HSE06 on r2SCAN geometries run on amorphous InGaZnO4 (a-InGaZnO4), H atom (no metal; nearest O at 1.99 and 2.55 Å; H at 0.774 Å) at an O vacancy holding two H (charge +1; as H2; the missing O was bonded to 2 In and 1 Ga; nearest metals In at 2.1 Å, Ga at 2.3 Å, In at 3.0 Å, Ga at 3.7 Å and Ga at 3.8 Å) (remark: not checked against measurements; a learned potential made the glass; it may ionize in a larger cell; this form is never the stable one in HSE06) finished: ¹H isotropic hyperfine coupling constant = 98 MHz, principal value of A(¹H) with the smallest magnitude = 96.0 MHz, ¹H hyperfine coupling tensor principal component (intermediate in magnitude) = 96.0 MHz, largest-magnitude principal value of the ¹H hyperfine tensor = 101 MHz